Calculated properties

- amorphous InZnO_x (In/Zn = 5/1), O atom (neighbours In at 2.13 Å (which has 5 O), In at 2.16 Å (5 O), In at 2.28 Å (6 O), In at 2.38 Å (5 O); 2.61 Å from the defect) at interstitial H (charge -1; as H on metal; nearest metals In at 1.9 Å, In at 1.9 Å, In at 2.3 Å, In at 3.0 Å and Zn at 3.6 Å): HSE06 on r2SCAN geometries (remark: such values missed their lab check; a learned potential made the glass; usually not the lowest form at this charge) ¹⁷O quadrupolar coupling constant C_Q 3.30 MHz, asymmetry parameter η of the electric field gradient tensor 0.13
- amorphous In-Ga-Zn oxide (In:Ga:Zn = 2:1:2), O atom (bonded to 1 In and 3 Zn; 2.99 Å from the defect) at an O vacancy with one H 2.9 Å away (charge -1; as H on metal; the missing O was bonded to 2 Ga and 1 Zn; the metals nearest to the vacant site are In at 2.1 Å, In at 2.1 Å, Zn at 2.2 Å, Zn at 3.3 Å and Ga at 3.4 Å): DFT (r2SCAN) (remark: such values missed their lab check; a learned potential made the glass; it may ionize in a larger cell; metals trap two of the electrons, and in HSE06 such forms are almost never as stable as charge +1; includes a lasting rearrangement of the glass) ¹⁷O quadrupolar coupling constant C_Q -1.42 MHz, asymmetry parameter η of the electric field gradient tensor 0.89
- In-Ga-Zn oxide (amorphous, 3:1:1 metal atomic ratio), O atom (bonded to 3 In and 1 Ga; 2.94 Å from the defect) at interstitial H (charge -1; as H on metal; nearest metals Zn at 1.6 Å, In at 1.9 Å, In at 3.0 Å, In at 3.4 Å and In at 3.5 Å): DFT (r2SCAN) (remark: such values missed their lab check; a learned potential made the glass; usually not the lowest form at this charge) ¹⁷O quadrupolar coupling constant C_Q -1.56 MHz, asymmetry parameter η of the electric field gradient tensor 0.85
- In-Ga-Zn oxide (amorphous, 1:2:1 metal atomic ratio), O atom (bonded to 1 In, 2 Ga and 1 Zn; 3.56 Å from the defect) at interstitial H (charge +1; as a hydroxyl; nearest metals Ga at 2.4 Å, Ga at 2.5 Å, In at 2.6 Å, Ga at 2.7 Å and In at 3.0 Å): LAK on r2SCAN geometries (remark: such values missed their lab check; a learned potential made the glass) ¹⁷O quadrupolar coupling constant C_Q 1.65 MHz